Simulation summary

1. Ni2In3 (P-3m1), +2.4% uniaxial strain along [0001]: r²SCAN density of states within about 0.2 eV of the Fermi energy 0.307 states/eV per atom, uniaxial normal stress (compression negative) 4.037 GPa
2. Rb2MgF2I2 (I4/mmm, No. 139): SevenNet-0 (machine-learned potential) lowest optical phonon frequency at Γ (imaginary shown as negative) -136.3 cm-1